Simulation summary

Task: estimate the r²SCAN with semicore states result for an O atom (bonded to 2 In and 1 Zn at 1.97 to 2.13 Å) in low-density amorphous InGaZnO$_{4}$ (5.24 g/cm³) (no defects, quench #7) (remark: such values missed their lab check; a learned potential made the glass).
Answer: ¹⁷O quadrupolar coupling constant C_Q 4.31 MHz